Calculated properties

Formula; Symmetry; Method; Cell volume per atom [Å^3/atom]
triclinic YbSiBr₆; P1̄; r2SCAN+rVV10; 36